[GGA-PBE] Li3InGa(11-20) (R3m, no. 160), thickness t = 6.9 Å (remark: doubtful): density of states within about 0.2 eV of the Fermi energy = 0.463 states/eV per atom
[vdW-DF2] W2MoS3Se3 (Cm, no. 8), isolated sheet, layer count 1 (remark: doubtful): VBM depth below vacuum = 5.81 eV
[LDA] Ta3WO8 (C2/m, no. 12): theoretical VBM–CBM gap = 0.00 eV
[LDA] HfGeSi4N8 (R3m): static relative permittivity = 19.7
[PET-OMat-S (machine-learned potential)] YScInN3 (Imm2): lowest Γ-point phonon frequency excluding acoustic modes (imaginary reported as negative) = 116.6 cm-1
[r²SCAN] PdAu (R-3m, no. 166), neutral Au monovacancy (VAu), 32 atoms/cell: average displacement of first-nearest-neighbor atoms away from the defect site = -0.052 Å, maximum host-atom displacement Δr_max = 0.076 Å
[GGA-PBE] InSc2N3(11-20) (P3m1, no. 156), thickness t = 6.9 Å: VBM depth below vacuum = 3.71 eV
[GGA-PBEsol] ordered MgTe0.25Se0.75 (P-43m, no. 215), Cl on the Se site (ClSe), substitution level 1/12: substitution energy = 0.87 eV
[PBE+D3(BJ)] TaMoS4 (Pm), sheet, 2 layers: density of states within about 0.2 eV of the Fermi energy = 0.464 states/eV per atom
[GGA-PBE] YSc2AlN4(11-20) (R3m, no. 160), thickness t = 6.4 Å: CBM depth below vacuum = 2.16 eV
[GGA-PBE] WN (tungsten mononitride) (P6_3mc, no. 186), (10-10)-oriented surface, thickness t = 10.1 Å: density of states within about 0.4 eV of the Fermi energy = 0.618 states/eV per atom
[r²SCAN] Ta2MoC3 (C2/m, no. 12): V/N = 10.9 Å³/atom
[LDA] MoN (molybdenum mononitride) (P31c, no. 159), neutral O interstitial (O_i), 48 atoms/cell: maximum host-atom displacement Δr_max = 0.350 Å
[GGA-PBE] CrVO3 (R32, no. 155), Ni on the Cr site (Ni_Cr), substitution level 1/8 (remark: doubtful: the moment doesn't fit the electron count, so bands are partly filled on this k-mesh): theoretical occupied-unoccupied gap = 0.000 eV
[PBE+D3(BJ)] ordered Hf0.75Zr0.25S1.25Se0.75 (Cm, no. 8): V/N = 22.8 Å³/atom
[PET-OMat-S (machine-learned potential)] WMoIrCoCu4 (Amm2, no. 38): formation energy from the elements = 0.20 eV/atom
[HSEsol] OsSb2, (100) film, about 9 Å thick, with Bi for the outermost Sb (remark: doubtful: this k-mesh is coarse for a metal): electron work function = 4.53 eV
[PET-OMat-S (machine-learned potential)] ordered MoSe0.5Te1.5 (P3m1, no. 156), Sb on the Se site (SbSe), substitution level 1/4 (remark: doubtful: it includes the strain energy of another functional's geometry): substitution energy = 1.46 eV
[LAK] Ta3WN4 (P-6m2, no. 187), Bi on the Ta site (BiTa) (site 2 of 2), substitution level 1/12: density of states within about 0.4 eV of the Fermi energy = 0.225 states/eV per atom
[LDA] In (Im-3m), (110) surface, 7.9 Å film: electron work function = 4.31 eV [measured: In (tetragonal, In type, I4/mmm): work function 4.08 eV]
[GGA-PBE] SrAg2Hg(001) (Cmcm, no. 63), thickness t = 7.5 Å: density of states within about 0.2 eV of the Fermi energy = 0.555 states/eV per atom
[r²SCAN] Ru2Pt (R32, no. 155): lattice constant a = 4.737 Å, lattice parameter c = 13.08 Å
[WC] delafossite PdCoO2, N on the O site (NO), 25% N doping (remark: doubtful): density of states within about 0.4 eV of the Fermi energy = 0.608 states/eV per atom, spin polarization around the Fermi energy = -20.72 %
[GGA-PBEsol] ordered Hf0.5Zr0.5Se2, isolated sheet: VBM depth below vacuum = 5.50 eV